m-ZrO2, migration of the La interstitial, path: the lowest for long-range travel along one line, charge +3 / DFT-HSE06 (remark: not checked against measurements) / migration barrier: 2.07 eV
CaF2-type NiSi2, migration of the O interstitial, path: the lowest for long-range travel / DFT-PBEsol (remark: not checked against measurements) / migration barrier: 0.74 eV / migration volume (positive if pressure raises the barrier): -2.7 Å³ / slope of the migration barrier with tensile biaxial strain in the (001) plane (minimum over orientations): -9 meV/% / slope of the migration barrier with tensile biaxial strain in the (001) plane (maximum over orientations): 27 meV/% / slope of the migration barrier with tensile strain under uniaxial stress along [100] (minimum over orientations): -3 meV/% / slope of the migration barrier with tensile strain under uniaxial stress along [100] (maximum over orientations): 18 meV/%
Ni5Al3 (Cmmm), Ni vacancy, with the a axis shorter than b / DFT-r2SCAN (remark: this method missed its lab check on diffusion in compounds) / migration barrier (along c): 1.94 eV / activation energy of diffusion, formation plus migration (along c, stoichiometric crystal at 300 °C): 3.01 eV
Ta2N (P-31m), Al migration by the interstitial mechanism / PBEsol on r2SCAN geometries (remark: not checked against measurements) / migration barrier (within the (001) plane): 1.56 eV / migration barrier (in all three dimensions): 2.26 eV / solution energy at the highest saddle (against bulk Al): 7.83 eV / energy of the true interstitial above the lowest form, where it takes a host atom's site: 0.11 eV / migration barrier as a true interstitial, never resting on a host atom's site: 1.44 eV
the Al adatom on La-terminated C15 Al2La(331), ideal cut, lowest-energy termination / DFT-PBEsol (remark: the same calculation in r2SCAN missed its lab check on pure metals' adatoms; this ideal face wouldn't be stable in equilibrium) / migration barrier (along [-110]): 1.13 eV / migration barrier counted from the lowest metastable state on its path (along [-110]): 0.75 eV
Nb (Im-3m), Co migration by the vacancy mechanism, path: the lowest for long-range travel, on Nb's site, paired with a vacancy of Nb / RPBE (remark: an unconfirmed saddle) / migration barrier: 1.35 eV
4H-SiC, Si-vacancy-assisted migration of Si-site P, path: the lowest for long-range travel within one plane, charge +1 / DFT-r2SCAN (remark: a change of spin could lower the barrier; not checked against measurements) / migration barrier: 5.47 eV
HfO2 (Pca2_1, orthorhombic), migration of the Ta interstitial, path: the lowest for long-range travel along one line, charge +2 / DFT-PBEsol (remark: depends on the cell's size; not checked against measurements) / migration barrier: 2.36 eV
V2AlC (P6_3/mmc, hexagonal), Cu diffusion by exchange with a vacancy, substitutional on the Al site, paired with V_Al / HSE06 on r2SCAN geometries (remark: not checked against measurements; a hybrid on so coarse a k-mesh is unreliable in a metal; activation energies built on it missed their lab check) / migration barrier (within the (001) plane): 0.82 eV
Al self-interstitial diffusing along a grain boundary in CsCl-type RuAl (Σ5 symmetric tilt, (310) plane, [001] axis) / RPBE (remark: not checked against measurements) / migration barrier (along [001]): 1.76 eV
V2N (P-31m, trigonal), migration of the W interstitial / DFT-r2SCAN (remark: not checked against measurements; a lower path may be missing) / migration barrier (within the (001) plane): 1.99 eV / solution energy at the highest saddle (against bulk W): 8.46 eV / migration barrier as a true interstitial, never resting on a host atom's site: 2.40 eV
Al adatom on the Al/Zr-terminated (10-11) surface of P6/mmm Zr4Al3, most stable rearrangement of the surface atoms found with 1×1 periodicity / RPBE (remark: the same calculation in r2SCAN missed its lab check on pure metals' adatoms; uses lower magnetic states in which it wasn't relaxed) / migration barrier (along [010]): 0.21 eV / activation energy of diffusion, formation plus migration (along [010], stoichiometric crystal at 300 °C): 1.09 eV / migration barrier (across [010]): 0.98 eV / activation energy of diffusion, formation plus migration (across [010], stoichiometric crystal at 300 °C): 1.86 eV
Si adatom on Si-terminated W5Si3-type W5Si3(100), bulk-terminated, minimum-surface-energy termination / RPBE (remark: the same calculation in r2SCAN missed its lab check on pure metals' adatoms; a lower path may exist; may include the magnetism of the slab's underside; uses lower magnetic states in which it wasn't relaxed) / migration barrier (across [001]): 1.00 eV / activation energy of diffusion, formation plus migration (across [001], stoichiometric crystal at 300 °C): 1.61 eV
Al5W (P6_322, hexagonal), W_Al-V_Al pair / DFT-r2SCAN (remark: this method missed its lab check on diffusion in compounds; a lower path may exist) / migration barrier (in the basal plane): 1.98 eV / activation energy of diffusion, formation plus migration (in the basal plane, stoichiometric crystal at 300 °C): 4.99 eV / migration barrier counted from the lowest metastable state on its path (in the basal plane): 1.48 eV / migration barrier (along c): 2.33 eV / activation energy of diffusion, formation plus migration (along c, stoichiometric crystal at 300 °C): 5.34 eV / migration barrier counted from the lowest metastable state on its path (along c): 1.83 eV
HfN (Fm-3m, cubic), Ru diffusion by exchange with a vacancy, substitutional on the N site, paired with V_N / HSE06 on r2SCAN geometries (remark: not checked against measurements; a hybrid on so coarse a k-mesh is unreliable in a metal; activation energies built on it missed their lab check) / migration barrier (in all three dimensions): 3.11 eV
Si adatom on the Lu/Si-terminated (001) surface of CrB-type LuSi, unreconstructed / DFT-PBEsol (remark: the same calculation in r2SCAN missed its lab check on pure metals' adatoms; this ideal face wouldn't be stable in equilibrium) / migration barrier (along [100]): 1.49 eV / migration barrier (across [100]): 1.98 eV
HfSi (Pnma, orthorhombic), point defect V(Hf) / DFT-PBEsol (remark: the same calculation in r2SCAN missed its lab check on diffusion in compounds) / migration barrier (along b): 3.40 eV / activation energy of diffusion, formation plus migration (along b, stoichiometric crystal at 300 °C): 5.75 eV
Ti5Si3 (P6_3/mcm, hexagonal), Mo diffusion by exchange with a vacancy, substitutional on the Ti site, paired with V_Ti / optB86b-vdW on r2SCAN geometries (remark: not checked against measurements; a lower path may be missing; activation energies built on it missed their lab check) / migration barrier (along [001]): 3.03 eV / upper bound on the migration barrier (in all three dimensions): 4.03 eV / top of the highest hop in which the guest moves (above the lowest guest-vacancy pair): 2.66 eV
the Al adatom on Al/Cu-terminated C2/m CuAl(100), ideal cut, lowest-energy termination, cell with β = 125° / RPBE (remark: the same calculation in r2SCAN missed its lab check on pure metals' adatoms; this ideal face wouldn't be stable in equilibrium) / migration barrier (along [0-10]): 0.21 eV / activation energy of diffusion, formation plus migration (along [0-10], stoichiometric crystal at 300 °C): 0.59 eV
Ta2AlC (P63/mmc), Ru migration by the vacancy mechanism, on Al's site, paired with a vacancy of Al / DFT-r2SCAN (remark: not checked against measurements; activation energies built on it missed their lab check) / migration barrier (within the (001) plane): 1.06 eV / top of the highest hop in which the guest moves (above the lowest guest-vacancy pair): 1.06 eV
Ta adatom on the mixed Si–Ta termination of C40-phase TaSi2(11-20), bulk-terminated, minimum-surface-energy termination / DFT-PBEsol (remark: the same calculation in r2SCAN missed its lab check on pure metals' adatoms; a lower path may exist; this ideal face wouldn't be stable in equilibrium) / migration barrier (along [001]): 3.51 eV / activation energy of diffusion, formation plus migration (along [001], stoichiometric crystal at 300 °C): 4.64 eV / migration barrier counted from the lowest metastable state on its path (along [001]): 2.85 eV / migration barrier (across [001]): 2.86 eV / activation energy of diffusion, formation plus migration (across [001], stoichiometric crystal at 300 °C): 3.99 eV / migration barrier counted from the lowest metastable state on its path (across [001]): 1.59 eV
zinc-blende Si0.5Ge0.5, migration of the P interstitial, an ordered alloy, path: the lowest for long-range travel, charge -1 / DFT-PBEsol (remark: not checked against measurements) / migration barrier: 0.58 eV
Ti2CN (I4_1/amd, tetragonal), migration of the W interstitial, alloy with an ordered atomic arrangement / optB86b-vdW on r2SCAN geometries (remark: not checked against measurements) / migration barrier (along [100]): 1.16 eV / migration barrier (in all three dimensions): 1.41 eV / solution energy at the highest saddle (against bulk W): 11.40 eV / energy of the true interstitial above the lowest form, where it takes a host atom's site: 0.10 eV / migration barrier as a true interstitial, never resting on a host atom's site: 1.31 eV
ZrN (Fm-3m), Pt migration by the vacancy mechanism, on N's site, paired with a vacancy of N / PBEsol on r2SCAN geometries (remark: not checked against measurements; activation energies built on it missed their lab check) / migration barrier (in all three dimensions): 3.56 eV / top of the highest hop in which the guest moves (above the lowest guest-vacancy pair): 2.92 eV